* formation of Mo(NH2NH)(OH)Cl3 from MoOCl3 and N2H4 via gas-phase addition: ωB97X-D3(BJ) reaction entropy at 298 K and 1 bar -190.1 J/(mol K), zero-point contribution to the reaction enthalpy 8.3 kJ/mol
* a single Zr adatom on monolayer 1T-ZrS2: DFT (PBEsol) (remark: the same calculation in r2SCAN+rVV10 missed its lab check on barriers) hopping diffusion barrier in the easiest direction 1.033 eV
* amorphous In-Ga oxide (In:Ga = 1:5), O atom (bonded to 2 Ga; 1.54 Å from the defect) at interstitial H (charge +1; as a hydroxyl; nearest metals Ga at 2.4 Å, Ga at 2.5 Å, In at 2.5 Å, Ga at 2.7 Å and Ga at 3.3 Å): DFT (r2SCAN) (remark: not checked against measurements; a learned potential made the glass; without the cell's charged background, about 0.2 eV higher per unit of positive charge; with the core hole its sign may differ) initial-state O 1s binding-energy shift (relative to its element's mean in the defect-free film) -0.63 eV, initial-state O 1s binding-energy shift (relative to the same atom without the defect) 0.42 eV
* α-alumina (space group R-3c), zirconium–magnesium defect pair (Zr_Al–Mg_Al), charge -1, spin 1/2, about C1 symmetry, nucleus: Al with 6 O at 1.80 to 2.00 Å, 3.27 Å from the atom with the most spin: hybrid DFT (HSE06) (remark: the isotropic part lacks core polarization) principal ²⁷Al hyperfine value (smallest in size) 14.3 MHz, principal ²⁷Al hyperfine value (middle in size) 15.4 MHz, principal ²⁷Al hyperfine value (largest in size) 17.2 MHz
* reaction Ru(CH2CHCHCH2)(PhEt)* → Ru(CH2CHCHCH)(PhEt)* + H* on Ru(10-15) precovered with 1.2 PhEt per nm², 1.69 nm² cell, PhEt: ethylbenzene: harmonic transition-state theory on RPBE//rev-vdW-DF2 (remark: an adsorbate's ring lies on the surface, and has nearly left its metal; may be too fast, as any rise to the separated fragments isn't counted) log10 of the forward rate constant in s⁻¹ (200 °C) 9.8, log10 of the forward rate constant in s⁻¹ (300 °C) 10.3, log10 of the forward rate constant in s⁻¹ (400 °C) 10.7
* gallium nitride, lithium–arsenic defect pair (Li_Ga–As_N), charge -1, spin 1/2, about C3v symmetry, nucleus: As with 3 Ga at 2.30 Å and 1 Li at 2.39 Å, part of the defect and with the most spin: DD-PBE0 on HSE06 geometries quadrupole coupling eQVzz/h of ⁷⁵As 182 MHz, net spin on the atom (in its Voronoi cell) 0.453 electrons
* subsurface F interstitial in Al-terminated γ-TiAl(110), indices of the four-atom cell, the most weakly bound atom of an adsorbed layer of 4.4 F atoms/nm² (3 per cell), with the others left on the surface, most stable site 2.15 to 5 Å deep: rev-vdW-DF2 vibrational frequency of F in the fixed host (lowest of three modes) 318 cm⁻¹, vibrational frequency of F in the fixed host (middle of three modes) 355 cm⁻¹, vibrational frequency of F in the fixed host (highest of three modes) 384 cm⁻¹
* Si dangling bond (Si₂Ge back-bonds) near the interface of SiO2 with Si0.5Ge0.5(001) strained to the Si lattice, 0.8 Å into the Si0.5Ge0.5 from interface 2, total charge 0, reaction: Si-H + HF → Si-F + H2: DFT (r2SCAN) (remark: one path at one site in one model; not checked against measurements) energy of the transition state relative to the neutral passivated site alone and HF in the gas 1.37 eV, energy of the final state relative to the neutral passivated site alone and HF in the gas -0.37 eV, reaction energy from separated reactants to separated products -0.94 eV
* gas-phase dissociative electron attachment e⁻ + LaEt2(OH) → LaEt(OH) + C2H5⁻: CCSD(T)//ωB97X-D3(BJ) (remark: not checked against measurements) thermochemical threshold energy at 0 K 2.74 eV
* amorphous In-Ga-Zn oxide (In:Ga:Zn = 3:1:2), O atom (of those within 4 Å) whose 1s level changes most at an O vacancy (charge 0): r²SCAN ΔSCF (remark: not checked against measurements; a learned potential made the glass; some sites may ionize in a larger cell; some sites include a lasting rearrangement of the glass) core-level O 1s binding-energy shift (relative to its element's mean in the defect-free film, mean over 24 sites) 0.03 eV, core-level O 1s binding-energy shift (relative to its element's mean in the defect-free film, lowest of 24 sites) -0.52 eV, core-level O 1s binding-energy shift (relative to its element's mean in the defect-free film, highest of 24 sites) 0.72 eV, scatter (1σ) of the core-level O 1s binding-energy shift (over 24 sites) 0.36 eV, core-level O 1s binding-energy shift (relative to its element's mean in the defect-free film, mean over the 5 sites where it's bonded to 3 In and 1 Zn) -0.27 eV, core-level O 1s binding-energy shift (relative to its element's mean in the defect-free film, mean over the 5 sites where it's bonded to 1 In, 1 Ga and 2 Zn) 0.22 eV
* bare CoSi2(111), ending in a Si-Co-Si trilayer, ordered monolayer of the phosphonic acid C6H7O3P (R-PO(OH)2 → RPO3H* + ½ H2, R = phenyl), grafting density 3.28 molecules/nm², 2 per simulation cell: r²SCAN+rVV10 on rev-vdW-DF2 geometries (remark: not checked against measurements; a proton has passed between the heads, so the equation gives their average form) reaction energy per molecule (from the uncoated surface and the gas, negative if favourable) -2.44 eV
* amorphous In-Ga-Zn oxide (In:Ga:Zn = 1:3:2), O atom (bonded to 1 In, 1 Ga and 1 Zn; 3.33 Å from the defect) at an O vacancy (charge 0; the missing O was bonded to 1 In and 2 Ga; nearest metals Ga at 1.8 Å, In at 1.8 Å, Ga at 2.8 Å, Ga at 3.3 Å and Zn at 3.3 Å): HSE06 on r²SCAN geometries (remark: such values missed their lab check; a learned potential made the glass) quadrupole coupling C_Q of ¹⁷O 5.49 MHz